Computed values

Compound, Space group, Case, Method, Result
Au3Cd, P63/mmc, -, r2SCAN meta-GGA, r2SCAN resistivity of a square wire of width 8 nm at 300 K 15.8 micro-ohm cm
lithium azide, C2/m, gap: G0W0, "the Bethe-Salpeter equation (on r2SCAN's bands, from G0W0's gap)", calculated lowest dipole-allowed excitonic transition energy (using the G_0W_0 gap) 6.93 eV